{"formula": "tetragonal In₃Co₂Mn", "sg": "P4/mmm", "xc": "SevenNet-0 (machine-learned potential)", "elastic tensor component C44 [GPa]": 35.34, "isotropic Poisson ratio (VRH)": 0.408, "longitudinal wave speed cL in a polycrystal [km/s]": 3.827, "transverse wave speed cT in a polycrystalline solid [km/s]": 1.510, "elastic Debye temperature θD [K]": 200.7}
{"formula": "LiLuNiSi", "sg": "F-43m", "xc": "LDA", "elastic tensor component C44 [GPa]": 71.62, "isotropic Poisson ratio (VRH)": 0.265, "longitudinal wave speed cL in a polycrystal [km/s]": 5.087, "transverse wave speed cT in a polycrystalline solid [km/s]": 2.874, "elastic Debye temperature θD [K]": 399.9}
{"formula": "K5PtCuO2", "sg": "P4/mmm", "case": "on the lattice of K5PtAuO2", "xc": "MACE-MPA-0 (machine-learned potential)", "elastic tensor component C44 [GPa]": 8.14, "isotropic Poisson ratio (VRH)": 0.264, "longitudinal wave speed cL in a polycrystal [km/s]": 3.433, "transverse wave speed cT in a polycrystalline solid [km/s]": 1.945, "elastic Debye temperature θD [K]": 207.3}
{"formula": "RuRh2Al3", "sg": "P-3m1", "xc": "SevenNet-l3i5 (machine-learned potential)", "elastic tensor component C44 [GPa]": 66.68, "isotropic Poisson ratio (VRH)": 0.342, "longitudinal wave speed cL in a polycrystal [km/s]": 6.041, "transverse wave speed cT in a polycrystalline solid [km/s]": 2.958, "elastic Debye temperature θD [K]": 415.2}
{"formula": "trigonal ordered CdBe₂Se₁.₅Te₁.₅", "sg": "P3m1", "xc": "PET-OMat-S (machine-learned potential)", "elastic tensor component C44 [GPa]": 23.52, "isotropic Poisson ratio (VRH)": 0.282, "longitudinal wave speed cL in a polycrystal [km/s]": 4.106, "transverse wave speed cT in a polycrystalline solid [km/s]": 2.263, "elastic Debye temperature θD [K]": 260.5}
{"formula": "BaZn2P2", "sg": "P-3m1", "xc": "PET-OMAD-S (machine-learned potential)", "elastic tensor component C44 [GPa]": 35.74, "isotropic Poisson ratio (VRH)": 0.237, "longitudinal wave speed cL in a polycrystal [km/s]": 4.752, "transverse wave speed cT in a polycrystalline solid [km/s]": 2.791, "elastic Debye temperature θD [K]": 331.6}
{"formula": "tetragonal FePd₂Ni", "sg": "P4/mmm", "xc": "EAM (force field)", "elastic tensor component C44 [GPa]": 82.20, "isotropic Poisson ratio (VRH)": 0.363, "longitudinal wave speed cL in a polycrystal [km/s]": 4.793, "transverse wave speed cT in a polycrystalline solid [km/s]": 2.220, "elastic Debye temperature θD [K]": 314.5}
{"formula": "tetragonal ZnPd₄Co", "sg": "P4/mmm", "xc": "PET-OMat-S (machine-learned potential)", "elastic tensor component C44 [GPa]": 85.15, "isotropic Poisson ratio (VRH)": 0.333, "longitudinal wave speed cL in a polycrystal [km/s]": 4.664, "transverse wave speed cT in a polycrystalline solid [km/s]": 2.331, "elastic Debye temperature θD [K]": 320.3}
{"formula": "WNi7", "sg": "P-6m2", "xc": "r²SCAN", "elastic tensor component C44 [GPa]": 70.43, "isotropic Poisson ratio (VRH)": 0.333, "longitudinal wave speed cL in a polycrystal [km/s]": 5.778, "transverse wave speed cT in a polycrystalline solid [km/s]": 2.892, "elastic Debye temperature θD [K]": 434.0}
{"formula": "trigonal InNbHfC", "sg": "P-3m1", "xc": "MACE-MPA-0 (machine-learned potential)", "elastic tensor component C44 [GPa]": 85.72, "isotropic Poisson ratio (VRH)": 0.259, "longitudinal wave speed cL in a polycrystal [km/s]": 5.270, "transverse wave speed cT in a polycrystalline solid [km/s]": 3.004, "elastic Debye temperature θD [K]": 386.5}
{"formula": "tetragonal ordered Mg₀.₂₅Cd₀.₂₅Hg₀.₅Te", "sg": "P4mm", "xc": "PET-MAD-S 1.6 (machine-learned potential)", "elastic tensor component C44 [GPa]": 18.70, "isotropic Poisson ratio (VRH)": 0.301, "longitudinal wave speed cL in a polycrystal [km/s]": 3.163, "transverse wave speed cT in a polycrystalline solid [km/s]": 1.687, "elastic Debye temperature θD [K]": 184.6}
{"formula": "In3Al4As4P3", "sg": "R3m", "xc": "SevenNet-0 (machine-learned potential)", "elastic tensor component C44 [GPa]": 17.44, "isotropic Poisson ratio (VRH)": 0.327, "HV (empirical estimate) [GPa]": 3.567, "longitudinal wave speed cL in a polycrystal [km/s]": 4.754, "transverse wave speed cT in a polycrystalline solid [km/s]": 2.413, "elastic Debye temperature θD [K]": 276.5}
{"formula": "trigonal SnGa₂Rh₂", "sg": "P-3m1", "xc": "GGA-PBEsol", "elastic tensor component C44 [GPa]": 21.62, "isotropic Poisson ratio (VRH)": 0.371, "longitudinal wave speed cL in a polycrystal [km/s]": 4.533, "transverse wave speed cT in a polycrystalline solid [km/s]": 2.052, "elastic Debye temperature θD [K]": 268.9}
{"formula": "tetragonal GaRu₂W", "sg": "P4/mmm", "xc": "MACE-MPA-0 (machine-learned potential)", "elastic tensor component C44 [GPa]": 121.5, "isotropic Poisson ratio (VRH)": 0.337, "longitudinal wave speed cL in a polycrystal [km/s]": 5.472, "transverse wave speed cT in a polycrystalline solid [km/s]": 2.713, "elastic Debye temperature θD [K]": 372.6}
{"formula": "tetragonal Ni₃PdFeCo₃", "sg": "P4mm", "xc": "MACE-MPA-0 (machine-learned potential)", "elastic tensor component C44 [GPa]": 131.7, "isotropic Poisson ratio (VRH)": 0.280, "longitudinal wave speed cL in a polycrystal [km/s]": 6.068, "transverse wave speed cT in a polycrystalline solid [km/s]": 3.353, "elastic Debye temperature θD [K]": 489.5}
{"formula": "tetragonal ordered Mg₀.₂₅Cd₀.₂₅Zn₀.₅S", "sg": "I-42m", "xc": "PET-OMAD-S (machine-learned potential)", "elastic tensor component C44 [GPa]": 32.15, "isotropic Poisson ratio (VRH)": 0.340, "longitudinal wave speed cL in a polycrystal [km/s]": 5.035, "transverse wave speed cT in a polycrystalline solid [km/s]": 2.478, "elastic Debye temperature θD [K]": 298.8}